{"compound": "amorphous InGaZnO4", "system": "Zn atom (neighbours O at 1.92, 1.94, 1.97 and 2.01 Å; nearest metal Zn at 2.72 Å), defect-free, quenched sample 3", "method": "r2SCAN ΔSCF", "remark": "not checked against measurements; a learned potential made the glass", "core-electron binding energy shift ΔCEBE of Zn 2p from the Zn mean in the defect-free film [eV]": 0.21}
{"compound": "ZnO", "system": "Cu on the Zn site adjacent to an O vacancy (Cu_{Zn}–V_{O}), charge +1, atom: Zn with 3 O at 1.89 to 1.90 Å, 2.4 Å from the defect", "method": "r2SCAN ΔSCF", "remark": "such values missed their lab check, which had only other elements", "Zn 2p XPS chemical shift relative to the defect-free host [eV]": 1.26, "Zn 2p initial-state CLS vs. defect-free bulk [eV]": 1.53, "final-state contribution to the Zn 2p core-level shift relative to the perfect crystal [eV]": -0.27}